{"compound": "(010)-oriented La3Au4Sn2 surface", "space_group": "C2/m, no. 12", "system": "slab thickness = 4.7 Å", "method": "HSE03", "calculated Eg [eV]": 0.00}
{"compound": "(10-10)-oriented NbW2 surface", "space_group": "P-3m1, no. 164", "system": "slab thickness = 7.8 Å", "method": "DFT (PBEsol)", "DOS within ~0.2 eV of EF [states/eV per atom]": 0.886}
{"compound": "SrZn4Ge3", "space_group": "P4/mmm, no. 123", "method": "DFT (PBEsol)", "DOS within ~0.4 eV of EF [states/eV per atom]": 0.225, "isotropic shear modulus μ (Hill approximation) [GPa]": 23.26, "Young's modulus (Voigt–Reuss–Hill average) [GPa]": 62.53, "elastic stiffness constant C11 [GPa]": 90.14, "elastic stiffness constant C12 [GPa]": 54.37, "elastic stiffness constant C13 [GPa]": 53.15}
{"compound": "SrCo4O8", "space_group": "R-3m, no. 166", "system": "neutral vacancy on the Co sublattice (site 1 of 2), relative to the pure elements, supercell of 26 atoms", "method": "DFT (PBEsol)", "E_form [eV]": 5.21}
{"compound": "LaNiRuGe2", "space_group": "I-4m2", "system": "neutral Ge-on-Ni antisite, 25-atom cell, from the pure elements", "method": "hybrid DFT (HSE06)", "remark": "doubtful: it includes the strain energy of another functional's geometry", "E_form [eV]": 1.86}
{"compound": "Ga5AlPSb5", "space_group": "P1, no. 1", "system": "neutral P-on-Ga antisite (site 4 of 5), relative to the pure elements, supercell of 24 atoms", "method": "hybrid DFT (HSE06)", "remark": "doubtful: it includes the strain energy of another functional's geometry", "E_form [eV]": 2.29}
{"compound": "Sr2HgO2Br2", "space_group": "C2/m", "system": "In substituting for Hg, 1 in 4", "method": "DFT (PBEsol)", "remark": "doubtful: two programs disagree under PBEsol", "substitutional energy [eV]": 0.27}
{"compound": "Au5Ag7", "space_group": "Pmm2, no. 25", "method": "DFT (r2SCAN)", "unit-cell edge length a [Å]": 2.931, "lattice constant b [Å]": 8.796, "cell parameter along the c axis [Å]": 8.083}